DFT (r2SCAN) gives a zinc dopant on an indium site (ZnIn) (next to 1 As and 3 Sb) in trigonal Al2InAs2Sb (space group P3m1, #156) (1 in 8) a substitution energy of -0.49 eV.

optB88-vdW gives a gallium dopant on a cadmium site (GaCd) (site 2 of 5) in trigonal Zn3Cd5S8 (space group P3m1, #156) (1 in 15) (remark: doubtful: it includes the strain energy of another functional's geometry) a substitution energy of 0.79 eV.

DFT-LDA gives Tl substituting for Rb in RbCu2VS4 (space group Ama2) (1 in 4) (remark: doubtful: it includes the strain energy of another functional's geometry) a substitution energy of 2.24 eV.

hybrid DFT (HSE06) predicts that a nitrogen dopant on a selenium site (NSe) in tetragonal CdCu2SiSe4 (space group I-42m, #121) (1 in 16) (remark: doubtful: it includes the strain energy of another functional's geometry) has a substitution energy of 2.42 eV.

DFT (r2SCAN) gives a gallium dopant on a tantalum site (GaTa) (site 2 of 2) in 4Hb-tantalum(IV) selenide (1 in 12) (remark: doubtful: it includes the strain energy of another functional's geometry) a substitution energy of 3.14 eV.

DFT (r2SCAN) gives a germanium dopant on a silicon site (GeSi) in tetragonal Cu2SrSiS4 (space group I-42m, #121) (1 in 4) a substitution energy of 1.11 eV.

r2SCAN+SOC predicts that Cu substituting for Ti in TiPd2 (space group I4/mmm) (1 in 9) has a substitution energy of 1.71 eV.

DFT (PBEsol) gives a cadmium dopant on a vanadium site (Cd_V) in orthorhombic VCa3N3 (space group Cmcm, #63) (1 in 4) a substitution energy of 3.96 eV.

BEEF-vdW gives a lanthanum dopant on an yttrium site (LaY) (next to 7 Pd) in orthorhombic CuPd3Y4 (space group Pmm2, #25) (1 in 16) (remark: doubtful: it includes the strain energy of another functional's geometry) a substitution energy of 0.21 eV.

PET-MAD-S 1.6 (machine-learned potential) gives a tin dopant on a germanium site (SnGe) (next to 4 Si) in orthorhombic SiGe (space group Imm2, #44) (1 in 16) a substitution energy of 0.53 eV.

SevenNet-0 (machine-learned potential) gives an antimony dopant on a bismuth site (SbBi) in cubic BiScBa2O6 (space group Fm-3m, #225) (1 in 4) a substitution energy of -2.43 eV.

SCAN+rVV10 gives an arsenic dopant on an antimony site (AsSb) (next to 2 Sb and 4 Sn) in orthorhombic SnSb3 (space group Pmm2, #25) (1 in 24) (remark: doubtful: it includes the strain energy of another functional's geometry) a substitution energy of 0.49 eV.